DFT results

Tb₆IrBr₁₀ (P1̄)
functional: r2SCAN+rVV10
magnetic moment at the iridium sites with 4f moments omitted: -0.04 Bohr magnetons